Cr₄OsGaC₂ in P-6m2 (anion: C) was studied in DFT-r2SCAN, where its ΔE_hydrolysis (to CH₄) equals -1.91 eV per H₂O.